Simulation summary

Q: What does B2GP-PLYP-D3(BJ)//ωB97X-D3(BJ) give for the gas-phase dissociative electron attachment e⁻ + EtSH → CH2CH2SH⁻ (as loosely held pieces) + H (parent molecule: ethanethiol) (remark: not checked against measurements)?
A: The 0 K thermochemical threshold energy is 2.18 eV.

Q: What does scalar-relativistic r²SCAN give for the isolated neutral Zn–Cs diatomic system (lowest state found, φ defined by V(r) = (Z_1Z_2e²/4πε_0r)φ(r)) (remark: not checked against measurements)?
A: The screening function of the repulsive pair potential at 0.7 Å is 0.0228, the screening function of the repulsive pair potential at 0.8 Å is 0.0157, the screening function of the repulsive pair potential at 0.9 Å is 0.0108, the screening function of the repulsive pair potential at 1 Å is 0.00748, the screening function of the repulsive pair potential at 1.1 Å is 0.00532 and the screening function of the repulsive pair potential at 1.2 Å is 0.00386.